DFT results

Formula  Space group  Theory  Result
C4 Fe1 Tb2  #72  r2SCAN meta-GGA  enthalpy of formation -0.4 eV per atom
Fe4 Rh1  #87  r2SCAN meta-GGA  L* value 79; CIELAB a* 1; CIELAB yellow-blue coordinate b* 3; chroma in the CIE L*a*b* colour space 3